Simulation summary

[rev-vdW-DF2] Ba₅YO₆ (C2/m, monoclinic): volume = 19.4 Å³ per atom